First-principles data

formula  space group  method  E_onset (direct absorption, α = 1/μm) [eV]  computed energy difference ΔE (absorption onset minus band gap) [eV]  E_onset (direct absorption, α = 10/μm) [eV]  α at 589 nm (direct transitions only) [per μm]  theoretical maximum power conversion efficiency of a 0.5 μm thick solar cell from direct absorption [%]
Sb4O5F2  P21/c, no. 14  r2SCAN+rVV10 shifted to the HSE06 gap  4.29  0.43  4.59  0.00  0.0
KGeON  Pca21, no. 29  r2SCAN shifted to the HSE06 gap  4.75  0.27  5.47  0.00  0.0
TlTiSbO6  P312, no. 149  r2SCAN shifted to the HSE06 gap  3.31  0.33  4.02  0.00  1.9
Rb6PbCl8  R-3, no. 148  r2SCAN shifted to the HSE06 gap with spin–orbit coupling  4.62  0.04  4.62  0.00  0.0